Calculated properties

crystal & case & method & remark & result \\
\hline
SiO2 on 3C-SiC(001) & mean line of the regular C atoms inside the 3C-SiC in a stack & r2SCAN ΔSCF on HSE06 geometries & one small model of the interface & core-level C 1s binding energy (from the valence band maximum of 3C-SiC, calibrated to one measured line) 281.73 eV \\
low-cristobalite SiO2(101) (single-silanol coverage: 4.9 nm⁻²) & band of the O-H stretch of hydrogen-bonded OH bonded to Si (the lower in wavenumber of 2 such; one mode per cell) at the reacting site after the step O-H* + Hf(OMe)4 → O-Hf(OMe)3* + MeOH, 1.6 nm² cell & rev-vdW-DF2 & not checked against measurements; the product may have lower forms & surface-normal component of the infrared intensity per cell 170 km/mol \\